Calculated properties

CuAu-I ordered InGaAs2 in P-4m2, (001) surface by r2SCAN+rVV10 -> surface formation energy 0.90 J m-2
fluorophenol (C6H5OF) in P2_1, (001) surface plane by r2SCAN+rVV10 -> surface formation energy 0.12 J m-2